Calculated properties

| crystal | space group | system | functional | wavenumber of the lowest-lying optical phonon at the Brillouin zone centre (negative if imaginary) [cm-1] |
|---|---|---|---|---|
| PbSi4C5 | #160 | -3.6% (0001) biaxial strain, out-of-plane dimension fixed | DFT-PBE | 70.97 |